DFT results

GGA-PBEsol run on Ti₄ZrV₃Ge₄ (I-42m, #121) finished: K_0 = 150 GPa
PET-OMat-S (machine-learned potential) run on CsRb₃Au₂HCl (Pm, #6) finished: K_0 = 10 GPa
rVV10 run on AsP₃Te₆ (Pm, #6) finished: K_0 = 30 GPa
PET-OMat-S (machine-learned potential) run on Y4RuNi3 (P4/mmm) finished: K_0 = 87 GPa
MACE-MPA-0 (machine-learned potential) run on MgPb₃S₂Se₂ (R3m, #160) finished: K_0 = 50 GPa
PET-OMat-S (machine-learned potential) run on MgY2SiO6 (R-3) finished: K_0 = 156 GPa
GGA-PBEsol run on HfPbGe₂O₈ (Pmmm, #47) finished: K_0 = 201 GPa
rev-vdW-DF2 run on Ga2Al2As3Sb (C2) finished: K_0 = 59 GPa
HSE run on HfTa₃Cr₈ (P-4m2, #115) finished: K_0 = 260 GPa
SevenNet-l3i5 (machine-learned potential) run on ZrWCoSi2 (I-4m2) finished: K_0 = 182 GPa
GGA-PBEsol run on MgRhZn (I4mm) finished: K_0 = 99 GPa
SOGGA run on AgPbP (R3m, #160) finished: K_0 = 42 GPa
GGA-PBEsol run on Hf₃ZrNb₂N₆ (P-6m2, #187) finished: K_0 = 294 GPa
GGA-PBEsol run on HfTiMoAg (P4mm) finished: K_0 = 144 GPa
HSE run on MgLu₃O (Pm-3m, #221) finished: K_0 = 75 GPa
GGA-PBEsol run on Hf₂SiGe (Pmn2₁, #31) finished: K_0 = 150 GPa
GGA-PBEsol run on In2Ga3AlP2As4 (P1) finished: K_0 = 68 GPa
HSE run on PbSn₂ZnS₄ (Cm, #8) finished: K_0 = 26 GPa
PET-MAD-S 1.6 (machine-learned potential) run on Sr₆Mg₃Zn₂Cu (Cmmm, #65) finished: K_0 = 24 GPa
MACE-MPA-0 (machine-learned potential) run on ScHOSe (P2₁/m, #11) finished: K_0 = 68 GPa
PET-OMAD-S (machine-learned potential) run on PtCuAl₂ (Fm-3m, #225) finished: K_0 = 152 GPa
GGA-PBEsol run on Rb₂SiGeH₆ (Pm, #6) finished: K_0 = 13 GPa
MACE-MPA-0 (machine-learned potential) run on CsRb₅Au₂Br₄ (C2/m, #12) finished: K_0 = 12 GPa
GGA-PBEsol run on Ti₃VC₃N (Amm2, #38) finished: K_0 = 290 GPa
BEEF-vdW run on HfRhAu₂ (P4/mmm, #123) finished: K_0 = 161 GPa
PET-MAD-S 1.6 (machine-learned potential) run on CdZn₃SeTe₂S (Pm, #6) finished: K_0 = 52 GPa
SevenNet-l3i5 (machine-learned potential) run on HfTaW2C4 (Cmmm) finished: K_0 = 308 GPa
PET-OMat-S (machine-learned potential) run on Au₁₀InSn (C2/m, #12) finished: K_0 = 110 GPa
PET-MAD-S 1.6 (machine-learned potential) run on K5NCl2 (R-3m) finished: K_0 = 16 GPa
GGA-PBEsol run on Mg3ZnSe4 (I-42m) finished: K_0 = 51 GPa
BLYP run on K₂YO₆Br (Fm-3m, #225) finished: K_0 = 99 GPa
PET-OMAD-S (machine-learned potential) run on Ga₄SnSb₂Te (I-42m, #121) finished: K_0 = 46 GPa